Computed values

α-cristobalite SiO2(101) with 4.9 single silanols per nm², band of the bend of OH bonded to Si (the 3rd highest in wavenumber of 6 such; one mode per cell) at the reacting site before the step Si-O-H* + HfCl4 → Si-O-HfCl3* + HCl (earlier: SiCl4 binds at O-H and loses Cl as HCl, then H2O replaces the grafted group's Cl with OH, releasing HCl (three times)), 1.6 nm² cell / r2SCAN+rVV10 (remark: such values missed their lab check in r2SCAN+rVV10) / harmonic wavenumber: 1036 cm-1
monoclinic HfO₂ (-111) surface after fluorination (18.3 × 10¹⁴ F atoms/cm²), surface F atom (bonded to Hf; 0.5 Å below the adsorbate-free surface's top heavy atom) beside intact adsorbed BuSH, adsorbed at a surface density of 0.76 × 10¹⁴ per cm² / r2SCAN+rVV10 (remark: the surface is metastable, as it has a lower form; a bond of the surface opens) / bond length F-Hf: 1.91 Å